{"formula": "Ag1 Ba1 Cd2 Zn1", "sg": "No. 107", "xc": "HSE06", "calculated band-gap energy [eV]": 0.0}